Simulation summary

[ωB97M-V/SMD//B3LYP-D4] H3PO4-mediated Si–O bond scission in the SiO2 model cluster SiF3-OSiH3 in water, 1 M etchant, no further explicit water, associative path (remark: this method missed its lab check): relative Gibbs energy of the pre-reactive complex (25 °C, separated reactants as zero) = 21.6 kJ/mol, G(TS1) − G(separated reactants) for Si–O formation at 25 °C = 26.3 kJ/mol, ΔG of the first intermediate (adduct) vs. separated reactants at 25 °C = 21.6 kJ/mol, free energy of intermediate 2 (an adduct) with respect to the isolated reactants at 25 °C = 46.1 kJ/mol, G_rel of the 3rd TS (Si-O bond-breaking step, T = 25 °C, zero at isolated reactants) = 56.0 kJ/mol, G(product complex) − G(separated reactants) at 25 °C = 41.4 kJ/mol
[RPBE on r2SCAN geometries] Hf-for-Ti substitution in amorphous Ru50Ti50, unweighted average over sites (remark: not checked against measurements; a learned potential made the glass; only 1 site gave a value): substitution energy relative to bulk Hf and bulk Ti = 0.29 eV
[r2SCAN] monoclinic ZrO2, Ge_Zr–Hf_Zr, charge state -2: average net Bader charge of 2 oxygen atoms at a distance of 1.3 Å from the defect centre = -1.31 e, net atomic charge from Bader analysis for one O atom 2.5 Å from the center of the defect = -1.32 e, average net Bader charge of 2 oxygen atoms at a distance of 2.6 Å from the defect centre = -1.33 e, average net Bader charge of 2 oxygen atoms at a distance of 3.0 Å from the defect centre = -1.33 e, net atomic charge from Bader analysis for one O atom 3.3 Å from the center of the defect = -1.36 e, net atomic charge from Bader analysis for one Zr atom 3.3 Å from the center of the defect = 2.65 e
[optB88-vdW//rev-vdW-DF2] surface reaction CH3CH2CH2* → CH3CHCH2* + H* over η2-CuAl(001) (Al/Cu termination, b < c < a setting) (remark: not checked against measurements): reaction energy with each species adsorbed separately = 0.07 eV
[HISS] substitutional Sb on a threefold-coordinated Si site with three Si neighbors near the Si2N2O/Si(001) interface, in the silicon, 1.0 Å away from interface 2 (remark: one site in one model; not checked against measurements): passivation reaction energy (negative if exothermic) exchanging atoms with rhombohedral Sb and Si (Fermi level at mid-gap of Si) = -1.07 eV
[r2SCAN+rVV10//rev-vdW-DF2] Pt(CH2CHCH2)2* + O* → Pt(CH2CHCH2)(CH2CCH2)* + OH* step on the (111) surface of Pt (remark: the same calculation in rev-vdW-DF2 missed its lab check): reaction barrier referenced to the separately adsorbed reactants = 1.37 eV
[HISS] GaN, Ge_Ga–V_N, N↑ − N↓ equivalent to 0 μB at q = +2 and 1 μB at q = +1, higher-lying local minimum at q = +1 (remark: the pair isn't bound at some charges; this method missed its lab check): (2+/+) double donor level above the valence band = 2.74 eV, (2+/+) double donor level below the conduction band = 1.31 eV
[PBEsol on r2SCAN+rVV10 geometries] anatase-type TiO2 with Ti-site co-doping by 1 Dy and 1 Ta per 16 formula units, lowest-energy config. found, stress σ = 0, s.g. P1, ideal anatase axes a ≤ b (remark: not checked against measurements): mean Born dynamical charge of titanium in the a direction = 6.29 e, ⟨Z*bb⟩ of Ti = 6.36 e, mean cc component of the Born effective charge tensor of Ti = 5.50 e, mean Born dynamical charge of dysprosium in the a direction = 4.37 e, ⟨Z*bb⟩ of Dy = 4.36 e, mean cc component of the Born effective charge tensor of Dy = 4.23 e
[PBEsol on HSE06 geometries] alpha-Al2O3 (R-3c), Ge on Al's site next to Si on Al's site, charge +1, spin 1/2, about C1 symmetry, nucleus: Si with 6 O at 1.73 to 1.88 Å, part of the defect, 3.69 Å from the atom with the most spin (remark: this charge is never the stable one): spin density integrated over the atom's Voronoi cell = 0.004 electrons
[transition-state theory with Eckart tunneling on PBE0-D3(BJ)//ωB97X-D3(BJ)] Ta(N(CH3)2)5 + Si2H6 → Ta(N(CH3)2)4(SiH3) + SiH3N(CH3)2 (silylation, gas phase) (remark: not checked against measurements): log10 k_HPL at 100 °C (k in cm³/molecule/s) = -31.1, log10 k_HPL at 200 °C (k in cm³/molecule/s) = -28.2, log10 k_HPL at 300 °C (k in cm³/molecule/s) = -26.2, log10 k_HPL at 400 °C (k in cm³/molecule/s) = -24.8
[r2SCAN] InP, point defect Ru_In, overall spin moment 0 μB when the defect charge is +1, 1 μB when it is 0 (remark: such energies were too low in their lab check): Eem^vert (e⁻ capture, initial q = +1) = 0.19 eV, vertical photoionisation energy for electron release from charge state 0 = 0.50 eV, vertical photoluminescence energy for hole capture at charge 0 = 0.53 eV, vertical photoionisation energy for hole release from charge state +1 = 0.84 eV
[PBEsol on rescaled r2SCAN geometries] ZrSi2 (Cmcm), one O atom captured by the Zr monovacancy, O in 2-fold Si coordination (remark: not checked against measurements): binding energy Eb between the vacancy and the O interstitial (zero-point vibrations omitted, positive if binding is favourable) = 0.84 eV, zero-point-corrected vacancy binding energy E_bind of interstitial O (ZPE from r2SCAN, positive when binding is favorable) = 0.85 eV
[RPBE//r2SCAN+rVV10] α-AlF3(01-12) plus one AlF3 unit, reaction Al* + 3 F* + CH3COOH(g) → AlF2(CH3COO)(g) + HF(g) at the added Al atom (originally bonded to 5 F), 1.92 nm^2 surface supercell (remark: r2SCAN+rVV10 missed its lab check on which materials etch): ΔE_rxn per atom removed (overall reaction) = 1.51 eV
[ωB97X-D3(BJ)] the product complex of the gas-phase ligand exchange Nb((CH3)3CN)(N(CH3)2)3 + Si2H6 → NbH((CH3)3CN)(N(CH3)2)2 + CH3N(CH3)SiH2SiH3, singlet: ΔS(298 K, 1 bar) relative to separated reactants = -184.2 J/(mol K), Σq_Hirshfeld (atoms of reactant 1) = 0.14 e
[r2SCAN] amorphous In-Ga-Zn-O (In:Ga:Zn = 2:1:2), O atom (bonded to 2 In, 1 Ga and 1 Zn; 2.60 Å from the defect) at interstitial H (charge -1; as H on metal; nearest metals Zn at 1.6 Å, Ga at 1.8 Å, In at 2.8 Å, In at 3.1 Å and In at 3.3 Å) (remark: not checked against measurements; a learned potential made the glass; usually not the lowest form at this charge; without the cell's charged background, about 0.2 eV higher per unit of positive charge; with the core hole its sign may differ): initial-state O 1s core-level binding energy shift relative to the O average in the defect-free film = 0.19 eV, initial-state O 1s core-level binding energy shift relative to the same atom in the defect-free structure = -0.23 eV
[LAK on r2SCAN geometries] amorphous In-Zn oxide (In:Zn = 1:2), Zn atom (with a share of the trapped electrons; neighbours O at 1.92, 1.98 and 2.10 Å; nearest metal Zn at 2.39 Å; 1.83 Å from the defect) at an O vacancy (charge 0; the missing O was bonded to 1 In and 3 Zn; nearest metals Zn at 1.7 Å, Zn at 1.8 Å, In at 2.2 Å, Zn at 2.7 Å and In at 3.0 Å) (remark: such values missed their lab check; a learned potential made the glass; it may ionize in a larger cell; includes a lasting rearrangement of the glass): ⁶⁷Zn quadrupole coupling constant (C_Q) = 21.7 MHz, η (EFG) = 0.60
[HSE06 ΔSCF] pseudomorphic Al0.25Ga0.75N on GaN(0001), N atom (bonded to 4 Ga at 1.98 to 2.13 Å and 1 Al at 2.21 Å; 4.9 Å from the defect's centre; 1.2 Å into the Al0.25Ga0.75N from the interface at the Ga face (0001) of GaN) at an N vacancy (charge +3; 6.1 Å into the Al0.25Ga0.75N from the interface at the Ga face (0001) of GaN) in a stack (remark: atoms' shifts narrowly missed their lab check; one small model of the interface; the alloy is an ordered stand-in): N 1s BE shift vs. the same atom without the defect = 1.22 eV
[r2SCAN+rVV10 on r2SCAN geometries] W-atom interstitial in amorphous SiCN:H film material with hydrogen concentration of 21 at.%, averaged over cells with only the lowest-energy site of each counted (remark: not checked against measurements; the glass is a bond-switching model; the guest binds to a flaw of the glass in some cells; inside a band): (4+/3+) transition level above the valence band = -0.82 eV
[r2SCAN+rVV10//rev-vdW-DF2] the reaction TaCp2* → Ta(cyclo[CCHCHCHCH])(Cp)* + H* on N-terminated ε-TaN(10-11) (remark: the same calculation in rev-vdW-DF2 missed its lab check; the barrier may be too low, as DFT didn't follow the whole path; the barrier may be far too high, as the path may not begin at the reactant's lowest pose): Ea from the adsorbed reactant = 0.53 eV
[RPBE-D3(0) on r2SCAN+rVV10 geometries] one N2 molecule on free-standing monolayer 1H-WS2 with two S vacancies, one in each face at the closest possible separation (remark: r2SCAN+rVV10 missed its lab check on the few such cases measured; the molecule can also react with the sheet): physisorption energy (negative if bound) = -0.177 eV
[r2SCAN+rVV10] a shorted capacitor of wurtzite Al0.67Sc0.33N (0001) between Ti-ended TiN(111) electrodes, 8 cation planes thick, ordered alloy with zigzag chains of the rarer cation, rock-salt TiN strained to fit the film, abrupt single-domain model, polarized from bottom to top, with one N vacancy in the layer of cation plane 7 from the bottom, one per 55 Å², neutral cell, planes counted from the interface that the polarization points away from (remark: not checked against measurements; the electrode is strained by up to 5.6%): out-of-plane polar shift between the cation and anion sublattices at cation layer 1 = 0.61 Å, out-of-plane polar shift between the cation and anion sublattices at cation layer 2 = 0.50 Å, out-of-plane polar shift between the cation and anion sublattices at cation layer 3 = 0.51 Å, out-of-plane polar shift between the cation and anion sublattices at cation layer 4 = 0.51 Å, out-of-plane polar shift between the cation and anion sublattices at cation layer 5 = 0.51 Å, out-of-plane polar shift between the cation and anion sublattices at cation layer 6 = 0.51 Å
[LAK on r2SCAN geometries] non-crystalline In-Zn oxide of metal composition In:Zn = 1:3, O atom (bonded to 2 In and 1 Zn; 2.57 Å from the defect) at interstitial H (charge +1; as a hydroxyl; nearest metals Zn at 2.4 Å, In at 2.5 Å, Zn at 2.5 Å, In at 2.6 Å and Zn at 3.0 Å) (remark: such values missed their lab check; a learned potential made the glass): C_Q (e²qQ/h) of ¹⁷O = 4.37 MHz
[PBEsol on HSE06 geometries] cubic Y2O3, Ca_Y–Hf_Y, charge -1, spin 1/2, on the Y site with 6 O at a mean 2.28 Å and the Y site with 6 O at a mean 2.28 Å, about C1 symmetry, nucleus: Y with 6 O at 2.24 to 2.39 Å, 3.8 Å from the atom with the most spin: spin density integrated over the atom's Voronoi cell = 0.117 electrons
[optB88-vdW//rev-vdW-DF2] reaction Cu(vtms)* → Cu* + vtms* on Al/Cu-terminated θ-CuAl2(101), vtms: vinyltrimethylsilane, SiC5H12 (remark: this method puts whole depositions too far uphill): reaction energy with each species adsorbed separately = -0.13 eV
[PBEsol] amorphous InGaZnO4 surface carrying 6.9 × 10¹⁴ OH/cm², band of the Ga-O stretch of OH bonded to Ga (mixed with the bend of OH bonded to two Zn; the lower in wavenumber of 2 such; 2 modes per cell) at the reacting site before the step O-H* + WF6 → O-WF5* + HF, supercell cross-section 1.2 nm² (remark: not checked against measurements; one small patch, and a learned potential made the glass; rough, from few k-points): sum of the two in-plane components of the infrared intensity per cell = 43 km/mol
[r2SCAN] amorphous In-Ga-Zn oxide (In:Ga:Zn = 1:3:6), O atom (bonded to 1 Ga and 2 Zn; 3.12 Å from the defect) (the lower in shift of 2 such) at interstitial H (charge -1; as H on metal; nearest metals Zn at 1.7 Å, Zn at 1.7 Å, Zn at 3.1 Å, Zn at 3.1 Å and Zn at 3.3 Å) (remark: not checked against measurements; a learned potential made the glass; usually not the lowest form at this charge; without the cell's charged background, about 0.2 eV higher per unit of positive charge; with the core hole its sign may differ): initial-state O 1s core-level binding energy shift relative to the O average in the defect-free film = -0.20 eV, initial-state O 1s core-level binding energy shift relative to the same atom in the defect-free structure = -0.10 eV
[transition-state theory on r2SCAN+rVV10 with PBEsol's prefactor] a single In adatom on W(211) (remark: this method missed its lab check on barriers; the slab's magnetism may be an artefact): rate constant k_hop(25 °C) per path, second easiest direction = 2.2e-09 s⁻¹, rate constant k_hop(100 °C) per path, second easiest direction = 4.1e-05 s⁻¹, rate constant k_hop(250 °C) per path, second easiest direction = 3.1 s⁻¹, rate constant k_hop(400 °C) per path, second easiest direction = 1600 s⁻¹
[r2SCAN+rVV10] shorted metal-insulator-metal capacitor with IrAl(110) electrodes and a wurtzite ZnO(0001) dielectric, 8 cation planes thick, CsCl-type IrAl strained to fit the film, abrupt single-domain model, at the interface that the polarization points away from (remark: not checked against measurements; the electrode is strained by up to 6.5%; an electrode reconstructed): number of contacts from film O to electrode Al, normalized by interface area = 11.1 per nm², d_min(O_film–Al_electrode) = 1.87 Å, average contact length d_avg from oxygen in the film to aluminum in the electrode = 1.91 Å, number of contacts from film Zn to electrode Al, normalized by interface area = 2.2 per nm², d_min(Zn_film–Al_electrode) = 2.70 Å, average contact length d_avg from zinc in the film to aluminum in the electrode = 2.70 Å
[RPBE//rev-vdW-DF2] cyclo[C(CH2CH3)(SiI3)CHCHCHCH] ring on Ni/Si-terminated NiSi(010) with lattice constants b < a < c (remark: the same calculation in rev-vdW-DF2 missed its lab check; may include a sideways shift of the top layer, which this method favours): adsorption energy, with more negative values meaning stronger binding = -0.37 eV, reaction energy of formation from gaseous CH4, SiH4, HI and H2 = 6.19 eV
[DLPNO-CCSD(T)/CBS//B3LYP-D4 plus ωB97M-V/SMD solvation] reaction HF + Sn(OH)(CH3)2(OSn(OH)2(CH3)) → SnF(OH)(CH3)2 + Sn(OH)3(CH3) in aqueous solution, 1 M in pure H2O, no dissociation, no explicit solvent waters (remark: checked against only a few measurements; the continuum hydrates HF too weakly): Gibbs free energy of reaction at 25 °C = -41.8 kJ/mol
[r2SCAN ΔSCF on r2SCAN+rVV10 geometries] H-terminated Si(100)-(2×1) (one H per dimer atom), O atom (in C5H7NiO2; bonded to C and Ni; one of 2 alike) of the adsorbed product of the step Si-H* + Ni(acac)2 → Si-Ni(acac)* + Hacac, coverage 0.85 × 10¹⁴ cm⁻² (remark: not checked against measurements; the product may have lower forms): core-level O 1s binding-energy shift (relative to O bonded to C and Ni in gaseous Ni(acac)2) = -1.28 eV, initial-state part of the O 1s shift (relative to O bonded to C and Ni in gaseous Ni(acac)2) = 0.22 eV, final-state (screening) part of the O 1s shift (relative to O bonded to C and Ni in gaseous Ni(acac)2) = -1.50 eV
[r2SCAN-D4/SMD//B3LYP-D4] aqueous-phase oxidation of Si(GeH3)3-GeH3 at its Si-Ge bond by a peracetic acid/HF mixture (SiGe cluster model), 3 additional explicit water molecules, 1 M preassociated etchant, single-step oxidation (remark: this method missed its lab check): relative Gibbs energy of the pre-reactive complex (25 °C, separated reactants as zero) = 24.2 kJ/mol, transition-state Gibbs free energy relative to separated reactants, Si-O and Ge-O formation, Si-Ge and O-O cleavage and 3 H transfers at 25 °C = 94.9 kJ/mol, G(product complex) − G(separated reactants) at 25 °C = -370.4 kJ/mol